crystal, symmetry, functional, remark, energy of mixing from Ru2NiAl2 and Ru2PdAl2 in the I4mm structure [meV/atom]
Ru4NiPdAl4, Amm2, r2SCAN+rVV10, doubtful: the cell and its end members may not have kept one structure, 21.29